crystal & space group & theory & remark & formation energy [eV/atom] \\
\hline
Cs2CaClI3 & Immm & HSE06 hybrid DFT & - & -1.97 \\
SnLaO & P4/nmm & DFT-LDA & doubtful: it includes the strain energy of another functional's geometry & -2.30 \\
TiAgAl2 & P4mm & r2SCAN meta-GGA & - & -0.11 \\
Al$_2$Ge$_2$O$_7$ & C2/c & WC & doubtful: it includes the strain energy of another functional's geometry & -2.27 \\